rev-vdW-DF2 predicts that Hf4Se3S5 (Cm) (Cm order with 50% unlike pairs) (remark: doubtful: it includes the strain energy of another functional's geometry) has an energy relative to the Cm order with 58% unlike pairs of 0.038 meV/atom.

PET-MAD-S 1.6+D3(BJ) (machine-learned potential) gives ordered SnSe1.25S0.75 (Cm) (Cm ordered phase, 50% dissimilar pairs) an energy relative to the Cm order with 58% unlike pairs of -0.391 meV/atom.